Computed values

compound; space group; method; RPA cohesive energy [eV per atom]; RPA formation energy [eV per atom]
PdTe5; P2/m; the RPA on formation and cohesion (on r2SCAN's orbitals); 2.56; -0.12
Ba2O6SrTe; R-3; the RPA on formation and cohesion (on r2SCAN's orbitals); 4.82; -2.62